Simulation summary

orthorhombic Ti8CN7 [Cmmm], +3% equibiaxial strain in (001) | PBE | volume 10.1 Å³ per atom